Calculated properties

## PdSSe (P212121)
AMSET without the carriers' screening of phonons (r2SCAN's bands fitted to HSE06's, with spin-orbit coupling) results
AMSET-calculated mobility at 600 K for an electron concentration of 10¹⁹ cm⁻³: 95 cm²/(V s)

## ZnBe3Te4 (I-42m), temperature: 600, bands: hse06, carriers: electrons, doping: 19
AMSET without the carriers' screening of phonons (r2SCAN's bands fitted to HSE06's, with spin-orbit coupling) results
electron mobility at 600 K (AMSET): 58 cm²/(V s)
μ_e (AMSET, 600 K, second-best axis): 72 cm²/(V s)
Fröhlich scattering fraction for electrons in the impurity-free crystal at 600 K: 90 %
polar optical phonon scattering rate of electrons in the pure crystal at 600 K: 60.1 per ps
AMSET-calculated mobility at 600 K for an electron concentration of 10¹⁹ cm⁻³: 39 cm²/(V s)
electron conductivity σ_n at 600 K (10¹⁹ electrons/cm³, AMSET): 62 S/cm